amorphous phase of In-Ga-Zn-O with 2:1:2 cation stoichiometry, Ga atom (bonded to 5 O; 3.49 Å from the defect) at an O vacancy holding two H (charge +2; as one H on metal and a hydroxyl; the missing O was bonded to 2 In, 1 Ga and 1 Zn; nearest metals Zn at 1.9 Å, In at 2.2 Å, Ga at 2.4 Å, In at 2.6 Å and Zn at 3.2 Å) / HSE06 on r2SCAN geometries (remark: such values missed their lab check; a learned potential made the glass; the sign means little, as η is near 1) / ⁷¹Ga quadrupole coupling C_Q (eQV_zz/h): 25.9 MHz
P2(ads) on Mo$_{3}$Si(110) with Si termination / rev-vdW-DF2 (remark: a bond is so stretched that an adsorbate may be little more than its pieces) / adsorbate net charge from Bader charge analysis: -1.27 e / work function change upon adsorption at one adsorbate per 1.35 nm²: 0.22 eV / wavenumber of the stiffest harmonic adsorbate mode: 327 cm⁻¹
cubic diamond (C), substitutional vanadium, charge +1, V relaxed off the site, no free-carrier scattering, 1e20 defects/cm³ / HSE06 (partly with r2SCAN force constants) + T-matrix and Boltzmann transport (remark: the same calculation in r2SCAN missed its lab check on dopants that give free carriers; from a small supercell, whose images affect the defect strongly) / mean phonon-defect scattering rate τ⁻¹ at a frequency of 4 THz: 0.84 ns⁻¹ / mean phonon-defect scattering rate τ⁻¹ at a frequency of 6 THz: 6.7 ns⁻¹ / mean phonon-defect scattering rate τ⁻¹ at a frequency of 8 THz: 77 ns⁻¹ / mean phonon-defect scattering rate τ⁻¹ at a frequency of 12 THz: 200 ns⁻¹ / mean phonon-defect scattering rate τ⁻¹ at a frequency of 16 THz: 140 ns⁻¹ / mean phonon-defect scattering rate τ⁻¹ at a frequency of 24 THz: 140 ns⁻¹
Co-for-Cu substitution at the (211) twin boundary in θ-CuAl$_{2}$, substituting for Cu 2.8 Å from the boundary plane, one solute atom per 0.74 nm² / r²SCAN (remark: not checked against measurements) / segregation energy from substitutional solution in the CuAl$_{2}$ bulk (negative when the solute is bound): -0.25 eV
clean Cu(111) surface, SiH2I2 adsorbed on a full inhibitor layer of butanethiol (bound by BuSH → C4H9S* + ½ H2; 6.1 per nm²), 1.48 nm² cell / r2SCAN+rVV10 (remark: not checked against measurements) / energy of molecular adsorption, with negative values meaning bound: -0.29 eV
N$_{2}$(a) → 2 N(a) over Rh(111) predosed with F to 11.9 atoms/nm², 1.01 nm² cell / harmonic transition-state theory on rev-vdW-DF2 (remark: this method missed its lab check on clean surfaces' barriers; the layer rearranges into a higher form than its reference, and a lower one may exist) / lg(k$_{fwd}$/s⁻¹) at 200 °C: -36.3 / lg(k$_{fwd}$/s⁻¹) at 300 °C: -27.9 / lg(k$_{fwd}$/s⁻¹) at 400 °C: -22.0 / lg(k$_{rev}$/s⁻¹) at 300 °C, site-normalised, unit coverages: -16.0 / log10 of the reactive sticking probability at 300 °C, assuming no blocking by the layer: -39.5
gaseous FeF(CO)3⁻, anion of: tricarbonylfluoroiron / ωB97M-V//ωB97X-D3(BJ) (remark: spin-contaminated) / spin degeneracy of the electronic ground state: 3
gaseous Cr(acac), name: (acetylacetonato)chromium / B2GP-PLYP-D3(BJ)//ωB97X-D3(BJ) (remark: not checked against measurements) / IP_vert: 6.13 eV / adiabatic IP: 5.59 eV / EA_v: 0.22 eV / EA_ad: 0.45 eV / first VDE of the corresponding monoanion: 0.68 eV
monoclinic ZrO$_{2}$, space group P21/c, with Ca on 3.12% and Nb on 6.25% of cation sites, stress-free, one quasi-random Zr29Nb2CaO64 cell / r²SCAN (remark: not checked against measurements) / average high-frequency dielectric constant ε$_{∞}$: 4.92
Si(OH)$_{3}$-H oxidation at the Si-H bond (oxidant: HO$_{2}$⁻, solvent: water), 3 further explicit waters, etchant at 1 mol/L, multistep oxidation / r2SCAN-D4/SMD//B3LYP-D4 (remark: this method missed its lab check) / Gibbs energy change ΔG for forming the prereaction complex from the separated reactants at 25 °C: -17.7 kJ/mol / ΔG$_{TS1}$ relative to the sum of the isolated reactants (Si–O bond making, T = 25 °C): 11.7 kJ/mol / Gibbs energy of the addition intermediate at 25 °C measured from the isolated reactants: 0.3 kJ/mol / ΔG(TS2) vs. separated reactants (O–H formation, Si–H and O–O scission, H transfer, 25 °C): 5.5 kJ/mol / relative Gibbs energy of the post-reaction complex (25 °C, separated reactants as zero): -454.3 kJ/mol
fluorine-passivated wurtzite ZnO(10$\bar{1}$0) with 11.9 fluorine atoms per nm², ligand transfer F* + CCl4 → Cl* + CFCl3, which hands Cl to a top Zn atom (originally bonded to 4 F and 1 O), 1.34 nm² cell / r2SCAN+rVV10 (remark: not checked against measurements; the surface is metastable, as it has a lower form) / E$_{ads}$ of the reactant prior to reaction (more negative = stronger binding): -0.52 eV / final-state energy before desorption, relative to the separated reactants: -0.70 eV / reaction energy with the surface in its lowest-energy configuration found, separated reactants to separated products: -0.84 eV
beta-Si$_{3}$N$_{4}$, Mn replacing Si, charge -1, spin 2, about Cs symmetry, nucleus: Mn with 4 N at 1.85 to 1.93 Å, part of the defect and with the most spin / PBEsol on HSE06 geometries (remark: not checked against measurements; the sign means little, as η is near 1) / nuclear quadrupole coupling constant of ⁵⁵Mn: 72.3 MHz
N on O's site in amorphous In-Ga-Zn oxide (In:Ga:Zn = 3:1:1), charge -1, as a nitride ion, with N bonded to Ga at 2.00 Å, In at 2.13 Å, In at 2.15 Å, In at 2.15 Å / r²SCAN (remark: a learned potential made the glass) / harmonic frequency of the defect's highest localized mode with the host clamped: 654 cm⁻¹ / atoms-in-molecules (AIM) charge on that nitrogen atom: -1.55 e
diamond cubic Si [Fd-3m], interstitial Zr, charge +2, spin 1, about C3v symmetry, nucleus: Si with 4 Si at 2.32 to 2.46 Å and 1 Zr at 2.57 Å, 2.57 Å from the atom with the most spin / PBEsol on HSE06 geometries / net spin within the atom's Voronoi cell: 0.065 electrons
amorphous TiO2 with 4.1 OH per nm², carrying the product of Ru(dmbd)(CO)3 → Ru(dmbd)(CO)2* + CO, reaction Ru(dmbd)(CO)2* + H2 → Ru(dmbd)(CO)2(H2) (which leaves the surface), 1.46 nm² cell / r2SCAN+rVV10 (remark: not checked against measurements; one patch of a glass that a learned potential made) / activation energy from the adsorbed state: 0.64 eV / apparent barrier (transition state vs. separated reactants): 0.39 eV / energy of the adsorbed products relative to the separated reactants: -0.18 eV / energy of the separated products relative to the separated reactants: 0.61 eV / desorption energy E$_{des}$ of the gas-phase product: 0.79 eV
beta-Ga$_{2}$O$_{3}$, C replacing O, charge +3, spin 1/2, on the O site with 3 Ga at a mean 1.91 Å, about C1 symmetry, nucleus: O with 1 C at 1.40 Å and 2 Ga at 1.95 to 2.04 Å, 1.4 Å from the atom with the most spin / PBEsol on HSE06 geometries (remark: this charge is never the stable one) / a$_{iso}$(¹⁷O): -21.6 MHz / electron–nuclear dipolar coupling constant T for ¹⁷O (A∥ = A$_{iso}$ + 2T): -16.0 MHz / eQV_zz/h at the ¹⁷O nucleus: 8.05 MHz / net spin within the atom's Voronoi cell: 0.094 electrons
zincblende GaSb [#216], Zn replacing Ga, charge -1 / r²SCAN / onsite force constant Φ$_{ii}$ of the zinc atom along any direction: 6.1 eV/Å²
anatase TiO$_{2}$ co-doped with 1 Ba and 2 Ta on Ti sites per 16 formula units, lowest arrangement found, stress-free, space group P1 / PBEsol (remark: not checked against measurements) / lowest zone-centre optical mode frequency (48-atom cell, LO–TO splitting neglected): 44 cm⁻¹ / highest Γ-point optical phonon frequency (48-atom cell, without LO-TO splitting): 940 cm⁻¹
Hf$_{0.5}$Zr$_{0.5}$O$_{2}$:(Ga,Ta) in the polar Pca2₁ phase, on 6.25% and 6.25% of cation sites respectively, stress-free, one quasi-random Hf14Zr14Ga2Ta2O64 cell / r²SCAN (remark: not checked against measurements) / K$_{VRH}$: 191 GPa / VRH shear modulus: 101 GPa
wurtzite GaN [#186], Ni interstitial, in the lowest form on its migration path / r²SCAN (remark: a rival form or path lies close; not checked against measurements) / V$_{rel}$ (q = +2, E$_{F}$ = VBM): 10.5 Å3 / relaxation volume ΔV$_{rel}$ of the +2 charge state, Fermi energy at the conduction band edge: 21.9 Å3
neutral He atom interacting with a neutral Ba atom in vacuum, lowest electronic state found, relative to the separate atoms / scalar-relativistic Hartree-Fock (remark: not checked against measurements) / pair potential V(r) at r = 0.8 Å: 72.19 eV / pair potential V(r) at r = 0.9 Å: 48.60 eV / pair potential V(r) at r = 1 Å: 33.86 eV / pair potential V(r) at r = 1.1 Å: 24.25 eV / pair potential V(r) at r = 1.2 Å: 17.65 eV / pair potential V(r) at r = 1.3 Å: 12.91 eV
amorphous phase of In-Ga-Zn-O with 1:4:1 cation stoichiometry, O atom (neighbours Ga at 1.87 Å (which has 4 O), In at 2.11 Å (3 O), In at 2.17 Å (5 O); 3.24 Å from the defect) at an O vacancy (charge +1; the missing O was bonded to 1 In and 2 Ga; nearest metals In at 1.6 Å, Ga at 2.6 Å, Ga at 3.1 Å, Zn at 3.3 Å and Ga at 3.4 Å) / LAK on r2SCAN geometries (remark: not checked against measurements; a learned potential made the glass; this form is never the stable one in HSE06) / Fermi contact coupling A$_{iso}$ of ¹⁷O: -59.5 MHz / ¹⁷O HFC tensor principal value of least magnitude: -51.4 MHz / oxygen-17 principal hyperfine parameter A of intermediate magnitude: -51.7 MHz / principal ¹⁷O HFCC (largest in magnitude): -75.3 MHz
(100) face of ZnCl$_{2}$ in the δ phase, reaction Zn* + TMEDA(g) → Zn(TMEDA)* (TMEDA = tetramethylethylenediamine) at a top Zn atom (originally bonded to 4 Cl), 1.82 nm² cell / ωB97M-V//r2SCAN+rVV10 (remark: not checked against measurements) / energy change on ligand uptake: -1.19 eV
cubic Al$_{2}$Lu [#227], native Al interstitial, in an open site, not as a dumbbell, lowest such form found / r²SCAN / point-defect relaxation volume from a 96-site supercell calculation: 26.1 Å3